ZrF₄ bulk phase (space group C2/c), etch reaction ZrF4(s) + 2 C2H6(g) → ZrF2(C2H5)2(g) + 2 HF(g) by r²SCAN+rVV10 → net reaction energy per atom removed 7.56 eV
β-ZrF₄ (1̄11) surface, reaction Zr* + 4 F* + 3 HCl(g) → Zr vacancy + ZrFCl3(g) + 3 HF(g) at a top Zr atom (originally bonded to 6 F), cell area 1.80 nm² by RPBE//r²SCAN+rVV10 (remark: r2SCAN+rVV10 missed its lab check on which materials etch) → net reaction energy per atom removed 1.25 eV
HfF₄ bulk phase (space group C2/c), etch reaction HfF4(s) + 2 CH3SH(g) → HfF2(SCH3)2(g) + 2 HF(g) by RPBE//r²SCAN+rVV10 (remark: only r2SCAN+rVV10 has a lab check's verdict) → net reaction energy per atom removed 2.47 eV
amorphous HfO₂ with 6.7 F/nm², reaction Hf* + 4 F* + 3 SiI4(g) → Hf vacancy + HfFI3(g) + 3 SiFI3(g) at a top Hf atom (originally bonded to 5 F and 1 O), cell area 1.19 nm² by rev-vdW-DF2//r²SCAN+rVV10 (remark: r2SCAN+rVV10 missed its lab check on which materials etch; one patch of a glass that a learned potential made; the surface is metastable, as it has a lower form) → net reaction energy per atom removed 2.99 eV